Formula & System & Functional & Remark & Result \\
\hline
amorphous WO3 & reaction W-O + H2 → W-H + H-O of one molecule with one W-O bond, at one 1.83 Å bond picked as typical, with the attacked W bonded to 6 O, and the leaving O to 2 W at an angle of 112° to the bond & transition-state theory on r2SCAN+rVV10 & not checked against measurements; a learned potential made the glass; its cells are open ones, with large voids; reducing the cations instead may be far more favourable; the attacked bond doesn't fully break; no tunnelling or back reaction & log10 of the pre-exponential factor in s⁻¹ at 25 °C, including the zero-point contribution 9.3; log10 of the pre-exponential factor in s⁻¹ at 400 °C, including the zero-point contribution 9.2; log10 of the pre-exponential factor in s⁻¹ at 900 °C, including the zero-point contribution 9.1 \\
Y2Si2O7 glass & reaction Y-O + NH3 → Y-NH2 + H-O of one molecule with one Y-O bond, one typical site with d(Y–O) = 2.3 Å, CN(attacked Y) = 7 O, CN(leaving O) = 4 Y, ∠Y–O–Y = 98°, 105° and 125° to this bond & transition-state theory on r2SCAN+rVV10 & not checked against measurements; a learned potential made the glass; other bonds change too; the attacked bond doesn't fully break; no tunnelling or back reaction & log10 of the pre-exponential factor in s⁻¹ at 25 °C, including the zero-point contribution 14.5; log10 of the pre-exponential factor in s⁻¹ at 400 °C, including the zero-point contribution 13.4; log10 of the pre-exponential factor in s⁻¹ at 900 °C, including the zero-point contribution 13.1 \\
Hf2Si2O5N2 glass & reaction Hf-N + H2 → Hf-H + H-N of one molecule with one Hf-N bond, single site chosen for low TS energy, bond length: 2.01 Å, attacked Hf coordination: 3 O + 2 N, leaving N coordination: 4 Hf, angles to the bond at that N: 96°, 103°, 151° & transition-state theory on r2SCAN+rVV10 & not checked against measurements; a learned potential made the glass; the attacked bond doesn't fully break; no tunnelling or back reaction & log10 of the pre-exponential factor in s⁻¹ at 25 °C, including the zero-point contribution 13.3; log10 of the pre-exponential factor in s⁻¹ at 400 °C, including the zero-point contribution 12.8; log10 of the pre-exponential factor in s⁻¹ at 900 °C, including the zero-point contribution 12.5 \\
hydrogenated amorphous silicon carbide (SiC:H) with 42% H (modelled as Si40C44H60) & reaction Si-Si + HBr → Si-Br + H-Si of one molecule with one Si-Si bond, at one 2.31 Å bond picked as typical, with the attacked Si bonded to 1 H, 2 C and 1 Si, and the leaving Si to 2 C and 2 Si at angles of 103°, 113° and 114° to the bond & transition-state theory on r2SCAN+rVV10 & not checked against measurements; the glass is a bond-switching model; other bonds change too; the highest of 2 saddles; no tunnelling or back reaction & log10 of the pre-exponential factor in s⁻¹ at 900 °C, including the zero-point contribution 13.1 \\
a-Si:H (10% H, H12Si108 cell) & reaction Si-H + CH3OH → Si-OCH3 + H2 of one molecule with one Si-H bond, for a typical Si–H bond of 1.5 Å, d(Si–H) = 1.50 Å and d(Si–Si) = 2.33, 2.35, 2.48 Å at the attacked Si, departing H coordinated to 1 Si & transition-state theory on r2SCAN+rVV10 & not checked against measurements; a learned potential made the glass; other bonds change too; the highest of 2 saddles; no tunnelling or back reaction & log10 of the pre-exponential factor in s⁻¹ at 25 °C, including the zero-point contribution 12.7; common logarithm of the rate constant in s⁻¹ at T = 400 °C, given a molecule neighboring the bond -5.5; log10 of the pre-exponential factor in s⁻¹ at 400 °C, including the zero-point contribution 12.2; common logarithm of the rate constant in s⁻¹ at T = 900 °C, given a molecule neighboring the bond 1.9; log10 of the pre-exponential factor in s⁻¹ at 900 °C, including the zero-point contribution 12.0 \\
GeO2 glass & reaction Ge-O + HCl → Ge-Cl + H-O of one molecule with one Ge-O bond, single typical site: bond length 1.74 Å, Ge under attack with 4 O neighbors, departing O with 2 Ge neighbors and a bond angle of 126° & transition-state theory on r2SCAN+rVV10 & not checked against measurements; a learned potential made the glass; the highest of 2 saddles; rough, as the saddle's unstable mode wasn't resolved; the attacked bond doesn't fully break; no tunnelling or back reaction & log10 of the pre-exponential factor in s⁻¹ at 25 °C, including the zero-point contribution 11.1; common logarithm of the rate constant in s⁻¹ at T = 400 °C, given a molecule neighboring the bond 5.4; log10 of the number of reactions per bond per second at 400 °C when equilibrated with the gas at 1 bar -0.5; log10 of the pre-exponential factor in s⁻¹ at 400 °C, including the zero-point contribution 11.6; common logarithm of the rate constant in s⁻¹ at T = 900 °C, given a molecule neighboring the bond 8.2; log10 of the number of reactions per bond per second at 900 °C when equilibrated with the gas at 1 bar 1.9 \\
Si40O40N18C10H14 model of amorphous SiOCN with 11 at.% hydrogen & reaction Si-C + HCl → Si-Cl + H-C of one molecule with one Si-C bond, one typical bond, r(Si–C) = 2.02 Å, CN(attacked Si) = 2 O + 2 C, CN(leaving C) = 4 Si, θ at C = 100°, 110°, 122° relative to the bond & transition-state theory on r2SCAN+rVV10 & not checked against measurements; the glass is a bond-switching model; other bonds change too; the highest of 2 saddles; no tunnelling or back reaction & log10 of the pre-exponential factor in s⁻¹ at 900 °C, including the zero-point contribution 12.3 \\
GeSe glass & reaction Ge-Se + HF → Ge-F + H-Se of one molecule with one Ge-Se bond, for one 2.4 Å Ge–Se bond selected for low product energy, attacked Ge coordinated by 4 Se, leaving Se by 2 Ge, Ge–Se–Ge angle 94° & transition-state theory on r2SCAN+rVV10 & not checked against measurements; a learned potential made the glass; other bonds change too; no tunnelling or back reaction & log10 of the pre-exponential factor in s⁻¹ at 25 °C, including the zero-point contribution 13.8; common logarithm of the rate constant in s⁻¹ at T = 400 °C, given a molecule neighboring the bond 6.9; log10 of the number of reactions per bond per second at 400 °C when equilibrated with the gas at 1 bar 1.3; log10 of the pre-exponential factor in s⁻¹ at 400 °C, including the zero-point contribution 12.9; common logarithm of the rate constant in s⁻¹ at T = 900 °C, given a molecule neighboring the bond 9.2; log10 of the number of reactions per bond per second at 900 °C when equilibrated with the gas at 1 bar 3.2 \\
amorphous SiO2 with one OH group to six Si (modelled as Si36O75H6) & reaction Si-OH + HBr → Si-Br + H2O of one molecule with one Si-OH bond, at one 1.61 Å bond picked as typical, with the attacked Si bonded to 4 O, and the leaving O to 1 H and 1 Si at an angle of 121° to the bond & transition-state theory on r2SCAN+rVV10 & not checked against measurements; the glass is a bond-switching model; the highest of 2 saddles; a higher saddle may lie on the way; no tunnelling or back reaction & log10 of the pre-exponential factor in s⁻¹ at 25 °C, including the zero-point contribution 10.3; common logarithm of the rate constant in s⁻¹ at T = 400 °C, given a molecule neighboring the bond 0.7; log10 of the pre-exponential factor in s⁻¹ at 400 °C, including the zero-point contribution 11.2; common logarithm of the rate constant in s⁻¹ at T = 900 °C, given a molecule neighboring the bond 5.4; log10 of the pre-exponential factor in s⁻¹ at 900 °C, including the zero-point contribution 11.5 \\
amorphous SiO2 of low density & reaction Si-O + HCl → Si-Cl + H-O of one molecule with one Si-O bond, at one 1.62 Å bond picked for a low transition state, with the attacked Si bonded to 4 O, and the leaving O to 2 Si at an angle of 129° to the bond & transition-state theory on r2SCAN+rVV10 & not checked against measurements; the glass is a bond-switching model; the attacked bond doesn't fully break; no tunnelling or back reaction & log10 of the pre-exponential factor in s⁻¹ at 900 °C, including the zero-point contribution 11.6 \\
CH2-bridged OSG (SiCOH) with CH2 at 25% of the bridging sites (modeled as Si32C16O48H32) & reaction Si-C + H2S → Si-SH + H-C of one molecule with one Si-C bond, single site chosen for a low-energy transition state: bond length 1.85 Å, Si under attack with 2 O and 2 C neighbors, departing C with 2 H and 2 Si neighbors and angles to the bond of 106°, 111° and 114° & transition-state theory on r2SCAN+rVV10 & not checked against measurements; the glass is a bond-switching model; no tunnelling or back reaction & log10 of the pre-exponential factor in s⁻¹ at 900 °C, including the zero-point contribution 12.1 \\
Si52N56H16 supercell representing Si-rich amorphous SiN:H with 13 at% H & reaction Si-Si + HCl → Si-Cl + H-Si of one molecule with one Si-Si bond, scission of a representative 2.44 Å Si–Si bond, attacked end attached to 3 N and 1 Si, leaving end to 3 N and 1 Si at 90°, 114° and 119° relative to the scissile bond & transition-state theory on r2SCAN+rVV10 & not checked against measurements; the glass is a bond-switching model; no tunnelling or back reaction & log10 of the pre-exponential factor in s⁻¹ at 25 °C, including the zero-point contribution 13.5; common logarithm of the rate constant in s⁻¹ at T = 400 °C, given a molecule neighboring the bond 12.8; log10 of the number of reactions per bond per second at 400 °C when equilibrated with the gas at 1 bar -24.8; log10 of the pre-exponential factor in s⁻¹ at 400 °C, including the zero-point contribution 13.3; common logarithm of the rate constant in s⁻¹ at T = 900 °C, given a molecule neighboring the bond 13.0; log10 of the number of reactions per bond per second at 900 °C when equilibrated with the gas at 1 bar -12.1 \\